compound & functional & remark & log10 of the holes per cm³ & acceptor level [eV] & supersaturation [eV] \\
\hline
4H polytype of SiC containing 10^19.3 Al dopant atoms/cm³ after growth at 1600 °C in a 10^0 bar hydrogen ambient with anion share 1 & VASP (PBEsol with hybrid band edges) & hydrogen from H2 or its compound with the anion, whichever gives it the lower chemical potential & 16.88 & 0.354 & -0.0978 \\